DFT results

## RuSi (space group Pm-3m), Br interstitial defect (Br_i), another low site, Br takes a site of Si and pushes that atom out, Br next to 8 Ru and 7 Si, host Si displaced off the lattice sites, 0.13 Å from the nearest ideal Si site
r²SCAN results
remark: rough, from a coarse k-mesh
relaxation volume ΔV_rel: 34.3 Å³

## AlN(10-10), with one NH2 on each top Al and one H on each top N, band of the antisymmetric Al-N stretch of NH bonded to three Al (one mode per cell) at the reacting site after the step N-H* + Hf(NEtMe)4 → N-Hf(NEtMe)3* + HNEtMe, 0.9 nm² cell
GGA-PBEsol results
remark: the product may have lower forms
harmonic normal-mode frequency: 662 cm-1

## reaction SiH4* → SiH3* + H* on Si-terminated tetragonal MoSi2(112) precovered with 4.0 PF3 per nm², 1.24 nm² cell
r²SCAN+rVV10//rev-vdW-DF2 results
remark: the same calculation in rev-vdW-DF2 missed its lab check on clean surfaces' barriers; the surface itself rearranges; the layer rearranges into a lower form than its reference; an adsorbed state may be short-lived; the layer has a lower arrangement that the search missed; counts from the reactant's rearranged layer; the top may be too high, as its layer is in a higher form than the reactant's; the search may have missed a lower arrangement of the layer
barrier height from the adsorbed reactant to the transition state: 0.75 eV

## densified glassy SiO2, reaction Si-O + NH3 → Si-NH2 + H-O of one molecule with one Si-O bond, at one 1.63 Å bond picked for a low product, with the attacked Si bonded to 4 O, and the leaving O to 2 Si at an angle of 138° to the bond, in the product
r²SCAN+rVV10 results
remark: the glass is a bond-switching model; other bonds change too
q_Bader(attacked Si): 3.23 e
Bader charge on the leaving O atom: -1.46 e
Bader effective charge of the N atom originating from the molecule: -1.64 e
partial charge (Bader) on the transferred H: 0.65 e

## clean (-111) face of HfO2 in the monoclinic phase, C atom (bonded to 3 H and N; one of 4 alike) of intact adsorbed SiMe2(NMe2)2, coverage 0.76 per nm²
HSE06 ΔSCF on r²SCAN+rVV10 geometries results
remark: not checked against measurements; at best metastable, as a reacted form is lower
ΔBE(C 1s) relative to C bonded to 3 H and 1 N in Me2Si(NMe2)2(g): 0.04 eV

## Ge(100)-(2×1), with one F on each dimer atom, etch step F2(g) → F (on a further Ge and a further Ge) + F (on the site's neighbour Ge), with the surface's Ge-Ge parted (the first reaction of F2 near the Ge-Ge back bond of (*Ge)2(*GeF)GeF), 1.28 nm² cell
r²SCAN+rVV10 results
ΔZPE‡ (relative to the adsorbed state): -0.02 eV
change in zero-point energy from the separated reactants to the transition state: 0.00 eV
ΔZPE for reactant adsorption: 0.03 eV
ZPE(product) − ZPE(separated reactants): 0.03 eV

## InAl3As4 (space group P-43m), Zr on In's site, an ordered alloy
HSE results
nearest-neighbor Zr-As distance (charge state +1): 2.59 Å
Δr(Zr) from the lattice site, q = +1: 0.02 Å
nearest-neighbor Zr-As distance (charge state 0): 2.62 Å
Δr(Zr) from the lattice site, q = 0: 0.02 Å

## NbAs (space group I41md), free-standing (112) nanofilm (thickness 1.13 nm), 10 atomic layers, unlike faces with the top one Nb-terminated, with 3.2 F atoms/nm² adsorbed in an ordered layer on the top face, 300 K, current along [1-10]
RPBE on rescaled r²SCAN geometries results
remark: not checked against measurements; functionals differ widely on its moments
width-normalised ballistic conductance for a chemical potential shift of -0.2 eV: 1.90 G₀/nm
width-normalised ballistic conductance for a chemical potential shift of -0.1 eV: 2.09 G₀/nm
width-normalised ballistic conductance for a chemical potential shift of +0.1 eV: 2.69 G₀/nm
width-normalised ballistic conductance for a chemical potential shift of +0.2 eV: 2.99 G₀/nm

## amorphous InGaZnO4, reaction In-O + NH3 → In-NH2 + H-O of one molecule with one In-O bond, at one 2.12 Å bond picked for a low transition state, with the attacked In bonded to 6 O, and the leaving O to 1 Zn and 2 In at angles of 116° and 138° to the bond, at the transition state
r²SCAN+rVV10 results
remark: a learned potential made the glass; other bonds change too
imaginary frequency ν‡ with the rest of the glass network frozen: 36 cm-1
separation between the In under attack and the departing O: 3.13 Å
In(attacked)–N(molecule) distance: 2.11 Å
separation of the migrating hydrogen from the molecule-derived nitrogen: 1.48 Å
d(O_leaving–H_transferred): 1.05 Å

## CHCHCCH(O)CH2CH2CCH adsorbed on the Rh (100) facet
r²SCAN+rVV10//rev-vdW-DF2 results
remark: the same calculation in rev-vdW-DF2 missed its lab check
formation energy relative to CH4(g), H2O(g) and H2(g): 6.74 eV

## SiO2 on fully strained Si0.5Ge0.5(001) (a∥ = a_Si), Si dangling bond (backed by two Si and one Ge, a centre of the Pb family) near the interface, 0.9 Å into the Si0.5Ge0.5 from interface 1, total charge 0, reaction: Si• + HCl → Si-Cl + H
RPBE results
remark: one path at one site in one model; not checked against measurements
reaction energy ΔEr with non-interacting reactants and non-interacting products: 1.19 eV

## Ti5Si3 (space group P63/mcm), N migration by the interstitial mechanism, in the slowest direction, within the (001) plane
PBEsol + harmonic transition-state theory on rescaled r²SCAN geometries and vibrations results
remark: not checked against measurements
log10 of the diffusion coefficient in m²/s at 100 °C: -65.1
log10 of the diffusion coefficient in m²/s at 400 °C: -38.5
log10 of the diffusion coefficient in m²/s at 800 °C: -26.1
diffusion activation energy Q (from the slope of the Arrhenius plot at 400 °C): 4.42 eV
base-10 logarithm of the Arrhenius prefactor for diffusion in m²/s at 400 °C: -5.4